Relaxed structures from a DFT study of the reaction SiH3(NiPr2) → SiH3* + NiPr2* (dissociative adsorption) on bare Co(0001)

They can include metastable forms and reference structures, such as a clean host or a free molecule. Learned potentials proposed many of the starting structures, and made any amorphous part.

A slab (C6Co64H17NSi, net moment 114.7 μB), relaxed in r2SCAN+rVV10 with the first 32 atoms held:
89
Lattice="9.8533 0 0 -4.9267 8.5332 0 0 0 22.5" pbc="T T F"
Co 0 1.422 6
Co 2.463 1.422 6
Co 4.927 1.422 6
Co 7.39 1.422 6
Co -1.232 3.555 6
Co 1.232 3.555 6
Co 3.695 3.555 6
Co 6.158 3.555 6
Co -2.463 5.689 6
Co 0 5.689 6
Co 2.463 5.689 6
Co 4.927 5.689 6
Co -3.695 7.822 6
Co -1.232 7.822 6
Co 1.232 7.822 6
Co 3.695 7.822 6
Co 1.232 0.711 8.001
Co 3.695 0.711 8.001
Co 6.158 0.711 8.001
Co 8.622 0.711 8.001
Co 0 2.844 8.001
Co 2.463 2.844 8.001
Co 4.927 2.844 8.001
Co 7.39 2.844 8.001
Co -1.232 4.978 8.001
Co 1.232 4.978 8.001
Co 3.695 4.978 8.001
Co 6.158 4.978 8.001
Co -2.463 7.111 8.001
Co 0 7.111 8.001
Co 2.463 7.111 8.001
Co 4.927 7.111 8.001
Co 4.929 1.421 10.042
Co 6.159 3.565 10.031
Co 2.458 5.698 10.039
Co 4.924 5.695 10.039
Co -3.685 7.809 10.05
Co 1.224 7.823 10.043
Co -0.006 1.439 10.065
Co 2.459 1.447 10.067
Co 7.394 1.428 10.053
Co 1.235 3.541 10.1
Co -1.226 3.574 10.075
Co 3.68 3.552 10.074
Co -2.453 5.699 10.126
Co -0.021 5.681 10.075
Co -1.259 7.823 10.076
Co 3.698 7.837 10.055
Co 0.028 7.147 11.949
Co 1.231 0.662 11.975
Co 3.684 0.722 11.965
Co 6.163 0.724 11.966
Co 8.626 0.702 12.007
Co 4.935 2.827 11.961
Co 7.378 2.839 11.951
Co 6.1 4.949 11.959
Co 1.236 5.002 11.955
Co 3.681 4.994 11.964
Co 2.473 7.119 11.964
Co 4.931 7.121 11.963
Co -0.069 2.875 12.064
Co 2.508 2.87 12.118
Co -1.23 5.032 12.167
Co -2.453 7.112 12.166
H -0.124 3.052 13.687
Si 1.18 2.013 13.753
H 2.467 3.083 13.752
H 6.323 4.835 13.828
N -1.853 6.071 13.8
H -0.184 7.317 13.832
H 5.642 7.203 14.528
H 0.572 5.034 14.565
C -2.949 5.43 14.577
C -0.776 6.738 14.584
H -2.002 8.454 15.09
H 1.136 1.758 15.219
H -1.766 3.697 15.151
C 0.254 5.825 15.248
C 5.875 6.373 15.202
H 4.951 5.816 15.382
H 1.136 6.419 15.502
C -2.513 4.366 15.582
C -1.243 7.82 15.552
H -0.39 8.447 15.825
H 6.469 3.769 15.865
H -0.116 5.365 16.164
H -3.645 6.784 16.155
H -2.111 4.813 16.492
H -1.649 7.395 16.472
